Computed values

r2SCAN gives BaBi(PO4)2 (No. 147) a minimum phosphorus–oxygen bond distance d_min of 1.52 Å, a minimum bismuth–oxygen bond distance d_min of 2.24 Å and a minimum barium–oxygen bond distance d_min of 2.95 Å.